The (001) surface of PtSn4 (Ccce) (12.8 Å film) was studied in PBEsol, where its surface formation energy equals 0.79 J/m2.